crystal	space group	system	theory	remark	result
hydrogen interstitial defect in amorphous In-Ga-Zn oxide of metal composition In:Ga:Zn = 1:4:1	-	realization no. 8 of the 174-atom cell	HISS + transition-state theory with r²SCAN prefactors	a learned potential made the glass; the activation energy is too high, to judge by measurements	log10 of the defect diffusion coefficient in cm²/s for charge state +1 at 100 °C -22.0; log10 of the defect diffusion coefficient in cm²/s for charge state +1 at 200 °C -17.5; log10 of the defect diffusion coefficient in cm²/s for charge state +1 at 300 °C -14.6; log10 of the defect diffusion coefficient in cm²/s for charge state +1 at 400 °C -12.4
gas-phase reaction C2F5COF⁻ → CF3CFCFO + F⁻	-	parent molecule: pentafluoropropionyl fluoride	ωB97M-V//ωB97X-D3(BJ)	not checked against measurements	ΔE_diss(0 K) 1.91 eV
a single Mo adatom on Co(0001) with Mn in a quarter of its top layer	-	-	transition-state theory on r²SCAN+rVV10 with RPBE's prefactor	not checked against measurements; the added element's arrangement is assumed	per-path rate constant for hopping in the lowest-barrier direction at 25 °C 85 s⁻¹; per-path rate constant for hopping in the lowest-barrier direction at 100 °C 12000 s⁻¹; per-path rate constant for hopping in the lowest-barrier direction at 250 °C 3.5e+06 s⁻¹; per-path rate constant for hopping in the lowest-barrier direction at 400 °C 8.1e+07 s⁻¹
gaseous PtOBr2	-	name: dibromooxoplatinum	PBE0-D3(BJ)//ωB97X-D3(BJ)	not checked against measurements; a ground state's spin is unsure	AIE 9.36 eV; vertical EA 3.45 eV; adiabatic electron affinity Eea 3.63 eV
monoclinic ZnGaInO4	P2/m	Va_In–Sn_In complex, Ga and Zn ordered in rows, charge -1, spin 1/2, on the In site with 6 O at a mean 2.19 Å and the In site with 6 O at a mean 2.19 Å, about C1 symmetry, nucleus: Ga with 5 O at 1.87 to 2.16 Å, 4.8 Å from the atom with the most spin	PBEsol on HSE06 geometries	-	nuclear quadrupole coupling constant (NQCC) of gallium-69 7.25 MHz; spin density integrated over the atom's Voronoi cell 0.000 electrons
chlorinated monoclinic HfO2(-111), with 2.3 terminal Cl and 6.9 bridging Cl per nm²	-	one impact of a neutral 25 eV Ar atom, incident along the normal, on a line that passes 0.48 Å from Cl 1.1 Å above the top and 1.72 Å from Hf 0.6 Å below the top, slab at 0 K, at the moment of the greatest force on the projectile	r²SCAN molecular dynamics	one trajectory, not a mean	force experienced by the projectile 30.0 eV/Å; separation between the projectile and its nearest Cl neighbour 1.65 Å; depth z of the projectile (z = 0 at the topmost host atom, z > 0 below) -2.46 Å; Ek(projectile) 9.22 eV
amorphous Ga2O3	-	O atom (bonded to 4 Ga; to 3 Ga without the defect; 3.07 Å from the defect) at an O vacancy holding one H (charge -1; as H on metal; the missing O was bonded to 3 Ga; nearest metals Ga at 1.1 Å, Ga at 1.6 Å, Ga at 2.5 Å, Ga at 3.1 Å and Ga at 3.4 Å)	DFT-r2SCAN	such values missed their lab check; a learned potential made the glass; metals trap two of the electrons, and in HSE06 such forms are almost never as stable as charge +1	¹⁷O quadrupolar coupling constant C_Q -2.27 MHz; quadrupolar asymmetry parameter ηQ 0.68
bare TiSi2(001) in the C54 phase	-	tetrakis(dimethylamido)hafnium adsorbed on a full inhibitor layer of trimethoxy(propyl)silane (bound by Si(nPr)(OMe)3 → SiC5H13O2* + CH3O*; 1.3 per nm²), less one molecule per cell,, 1.57 nm² surface unit cell	optB88-vdW//r²SCAN+rVV10	not checked against measurements; the slab has a lower form	molecular ΔE_ads (negative for binding) -3.44 eV
gas-phase reaction SiH3(NiPr2) → SiH3 + NiPr2	-	-	r²SCAN-D4//PBE0-D3(BJ)	not checked against measurements	bond dissociation enthalpy (BDE) at 298 K 330.0 kJ mol⁻¹
Ru	Fm-3m	Ti on Ru's site at the intrinsic stacking fault on (111)	r²SCAN (VASP)	this method missed its lab check	change in fault energy per 1% of sites, estimated for a dilute random solid solution 1.5 mJ/m²
NiAl	Pm-3m	step along [010] on the Al-ended (100) surface, unreconstructed, one layer high, from the vicinal (401) surface with terraces 11.4 Å wide, second lowest-energy edge termination in PBEsol at midway chemical potentials, whose least coordinated atom is Al with 6 neighbours, with 0.5 more Al atoms per period than the crystal and its terraces would have, mean over the Ni atoms with 13 neighbours within 2.98 Å	DFT-PBEsol	-	atomic shift from the bulk-truncated position perpendicular to the vicinal plane (positive toward the vacuum) 0.08 Å; average bond length change relative to bulk 0.9 %; centre of gravity of the occupied d states referenced to the Fermi energy -2.33 eV
ZrO2 (bulk)	P21/c	etch reaction ZrO2(s) + 4 HCOOH(g) → Zr(HCOO)4(g) + 2 H2O(g)	HSE06-D3(BJ)//r²SCAN+rVV10	only r2SCAN+rVV10 has a lab check's verdict	overall energy of reaction per atom etched 1.06 eV
amorphous indium gallium zinc oxide with an atomic ratio of In:Ga:Zn = 5:1:3	-	O atom (bonded to 3 In and 1 Zn; 2.86 Å from the defect) at an O vacancy (charge +2; the missing O was bonded to 3 In and 1 Zn; nearest metals Zn at 2.1 Å, In at 2.5 Å, In at 2.8 Å, In at 2.9 Å and Zn at 3.2 Å)	HSE06 on r²SCAN geometries	such values missed their lab check; a learned potential made the glass; includes a lasting rearrangement of the glass	¹⁷O quadrupolar coupling constant C_Q 1.25 MHz
cubic BiNb3	Pm-3n	r2SCAN-relaxed structure	LAK	-	ballistic conductance per unit area across the (001) plane 0.176 ×10¹⁵ S/m²; ballistic conductance per unit area across the (110) plane 0.185 ×10¹⁵ S/m²; ballistic conductance per unit area across the (111) plane 0.188 ×10¹⁵ S/m²
gaseous Rh(hfac)(CO)	-	name: carbonyl(hexafluoroacetylacetonato)rhodium	ωB97M-V//ωB97X-D3(BJ)	-	2S+1 (ground state) 1
pair of neutral Zn and La atoms in vacuum	-	lowest state found, referenced to the free atoms	scalar-relativistic Hartree-Fock	not checked against measurements	interaction energy ΔE_int at 0.3 Å 9999.5 eV; interaction energy ΔE_int at 0.35 Å 6750.2 eV; interaction energy ΔE_int at 0.4 Å 4700.9 eV; interaction energy ΔE_int at 0.45 Å 3290.8 eV; interaction energy ΔE_int at 0.5 Å 2366.9 eV; interaction energy ΔE_int at 0.6 Å 1320.4 eV